Calculated properties

the gas-phase protolysis TiHCpCl2 + H2 → TiH2CpCl + HCl was studied in transition-state theory with Eckart tunneling on PBE0-D3(BJ)//ωB97X-D3(BJ) (remark: the same calculation in ωB97M-V missed its lab check on rates), where its log₁₀[k_∞(100 °C)/(cm³ molec⁻¹ s⁻¹)] equals -34.7, its log₁₀[k_∞(200 °C)/(cm³ molec⁻¹ s⁻¹)] equals -29.8, its log₁₀[k_∞(300 °C)/(cm³ molec⁻¹ s⁻¹)] equals -26.5 and its log₁₀[k_∞(400 °C)/(cm³ molec⁻¹ s⁻¹)] equals -24.3.

the gas-phase protolysis Ga(CH3)3 + CH3CH(CH3)OH → Ga(CH3CH(CH3)O)(CH3)2 + CH4 was studied in transition-state theory with Eckart tunneling on PW6B95-D3(BJ)//ωB97X-D3(BJ) (remark: the same calculation in ωB97M-V missed its lab check on rates), where its log₁₀[k_∞(100 °C)/(cm³ molec⁻¹ s⁻¹)] equals -19.7, its log₁₀[k_∞(200 °C)/(cm³ molec⁻¹ s⁻¹)] equals -18.8, its log₁₀[k_∞(300 °C)/(cm³ molec⁻¹ s⁻¹)] equals -18.2 and its log₁₀[k_∞(400 °C)/(cm³ molec⁻¹ s⁻¹)] equals -17.7.

Within transition-state theory with Eckart tunneling on CCSD(T)//ωB97X-D3(BJ), the gas-phase protolysis BHCl2 + H2 → BH2Cl + HCl (remark: the same calculation in ωB97M-V missed its lab check on rates) is found to have a log₁₀[k_∞(100 °C)/(cm³ molec⁻¹ s⁻¹)] of -32.7, a log₁₀[k_∞(200 °C)/(cm³ molec⁻¹ s⁻¹)] of -28.3, a log₁₀[k_∞(300 °C)/(cm³ molec⁻¹ s⁻¹)] of -25.4 and a log₁₀[k_∞(400 °C)/(cm³ molec⁻¹ s⁻¹)] of -23.3.

the gas-phase reaction MoOCl3 + HCOOH → MoO(HCOO)Cl2 + HCl was studied in transition-state theory with Eckart tunneling on CCSD(T)//ωB97X-D3(BJ) (remark: the same calculation in ωB97M-V missed its lab check on rates; overstated, as the saddle lies below the reactants; its basis overbinds saddles with such heavy atoms, so the barrier is probably too low), where its log₁₀[k_∞(100 °C)/(cm³ molec⁻¹ s⁻¹)] equals -14.4, its log₁₀[k_∞(200 °C)/(cm³ molec⁻¹ s⁻¹)] equals -14.5, its log₁₀[k_∞(300 °C)/(cm³ molec⁻¹ s⁻¹)] equals -14.6 and its log₁₀[k_∞(400 °C)/(cm³ molec⁻¹ s⁻¹)] equals -14.6.

Within transition-state theory with Eckart tunneling on ωB97M-V//ωB97X-D3(BJ), the gas-phase ligand-exchange reaction TaH3F2 + SiH4 → TaH4F + SiH3F (remark: not checked against measurements) is found to have a log₁₀[k_∞(100 °C)/(cm³ molec⁻¹ s⁻¹)] of -27.6, a log₁₀[k_∞(200 °C)/(cm³ molec⁻¹ s⁻¹)] of -24.6, a log₁₀[k_∞(300 °C)/(cm³ molec⁻¹ s⁻¹)] of -22.7 and a log₁₀[k_∞(400 °C)/(cm³ molec⁻¹ s⁻¹)] of -21.3.

Within transition-state theory with Eckart tunneling on PBE0-D3(BJ)//ωB97X-D3(BJ), the gas-phase ligand exchange TaHI4 + SiH4 → TaH2I3 + SiH3I (remark: not checked against measurements) is found to have a log₁₀[k_∞(100 °C)/(cm³ molec⁻¹ s⁻¹)] of -23.8, a log₁₀[k_∞(200 °C)/(cm³ molec⁻¹ s⁻¹)] of -21.6, a log₁₀[k_∞(300 °C)/(cm³ molec⁻¹ s⁻¹)] of -20.1 and a log₁₀[k_∞(400 °C)/(cm³ molec⁻¹ s⁻¹)] of -19.1.